First-principles data

| Crystal | Space group | Case | Functional | Remark | Result | experiment |
|---|---|---|---|---|---|---|
| Ta2C (tantalum hemicarbide) | - | (10-10)-cut slab, about 8 Å thick, with Nb for the outermost Ta | DFT-LDA | - | electronic density of states near the Fermi level (within about 0.2 eV) 0.757 states/eV per atom | - |
| VHfTaSe6 | R3, #146 | - | PBE+D3(BJ) | - | net spin moment 0.19 Bohr magnetons per atom | - |
| 3R-niobium disulfide | - | two-dimensional (2D) nanosheet, 1 layer | r2SCAN meta-GGA | doubtful: it includes the strain energy of another functional's geometry | E_form -1.14 eV per atom | - |
| Zn5SSe2Te2(11-20) slab | R3m, #160 | 8.3 Å film | DFT (PBE) | - | surface energy per unit area 0.21 J m⁻² | - |
| NaLuO2(001) slab | I41/amd, #141 | 5.0 Å film | MACE-MPA-0 (machine-learned potential) | - | surface energy per unit area 0.96 J m⁻² | - |
| ScNi2Si2 | I4/mmm, #139 | - | r2SCAN meta-GGA | - | theoretical band gap Eg 0.00 eV | - |
| Ti3VO8 | Cm | - | PET-OMat-S (machine-learned potential) | - | volume 12.2 A^3/atom | - |
| orthorhombic lanthanum dititanate | Cmc21, #36 | neutral interstitial fluorine (F(i)), 44-atom cell, from the pure elements | r²SCAN+D3(BJ)-ATM | doubtful: it includes the strain energy of another functional's geometry | defect formation energy -0.96 eV | - |
| TiNbGe2 | Cmmm, #65 | - | PW91 | doubtful: it includes the strain energy of another functional's geometry | E_form -0.32 eV per atom | - |
| PtNiSi | I-4m2, #119 | - | PET-OMat-S (machine-learned potential) | - | E_form -0.60 eV per atom | - |
| Ta2MoSi6(001) slab | C222, #21 | 19.6 Å film | DFT (PBE) | - | WF 3.96 eV | - |
| ScTaO4 | Cmmm | (100) surface, 13.3 Å film | r2SCAN meta-GGA | - | surface energy per unit area 1.92 J m⁻² | - |
| TiTa2NbAl12 | Pmmm | neutral Al vacancy (site 1 of 6), 32-atom cell | AM05 | - | electronic density of states near the Fermi level (within about 0.4 eV) 0.366 states/eV per atom | - |
| FeCu4Al5(010) slab | C2/m, #12 | 4.0 Å film | DFT (PBEsol) | - | mean nearest-neighbor separation 2.455 Å; slab thickness between the outermost nuclei 2.287 Å; closest atom–atom distance 2.415 Å | - |
| Bi2Sb2Se3Te3 | Pm, #6 | two-dimensional (2D) nanosheet, 1 layer | PBEsol+D3 | - | theoretical band gap Eg 0.89 eV | - |
| SnO2 (tin dioxide) | P3121, #152 | (0001) surface, 6.3 Å film | HSE06@PBE | - | theoretical band gap Eg 2.99 eV | bulk SnO2 (phase not stated): band gap 3.5 eV (before swift heavy ion irradiation) |